Simulation summary

hydroxylated monoclinic HfO2(-111), with 2.3 terminal OH and 2.3 bridging OH per nm², then modified (OH replaced by Cl: 3.1 per nm²), recoil ejection of Cl from the surface, 6.889 eV Cl recoil perpendicular to and away from the surface, site 0.28 Å below the outermost atom, 2 Cl–Hf surface bonds, cell area 1.31 nm², 0 K, one run by r2SCAN molecular dynamics (remark: the fragment may still share charge with the slab where its flight was stopped) → normal component of the Cl kinetic energy after 8.75 fs 6.18 eV, normal component of the Cl kinetic energy after 17.75 fs 5.04 eV, normal component of the Cl kinetic energy after 28.25 fs 3.98 eV, normal component of the Cl kinetic energy after 38.75 fs 3.25 eV, normal component of the Cl kinetic energy after 52.25 fs 2.62 eV, normal component of the Cl kinetic energy after 65.75 fs 2.21 eV
2-atom Ru cluster on a free-standing MoS2 monolayer with 1/16 of the top-layer S atoms removed, best structure from the search, no reaction with the substrate by r2SCAN+rVV10 (remark: this method missed its lab check; each separated part has a vacancy of its own) → binding energy per atom relative to isolated adatoms (positive = bound) -0.57 eV, energy to remove one atom from the cluster as an isolated adatom -1.13 eV